Within r2SCAN+rVV10, NH2 on fluorinated rutile GeO2(110) (5.6 terminal F and 5.6 bridging F per nm²) (molecular adsorbate, areal density 0.93 nm⁻²) is found to have a d_min(H_ads···F_surf), nonbonded of 2.28 Å and a largest N-H bond length change upon adsorption of -0.001 Å.